Calculated properties

At the RPBE level, GeH4 adsorbed on the bare (110) facet of W (coverage 0.88 per nm², reacted: split into GeH (on W) and 3 × H (on W), 3 Ge-H bonds opened) shows a shortest bond from adsorbate Ge to surface W of 2.54 Å.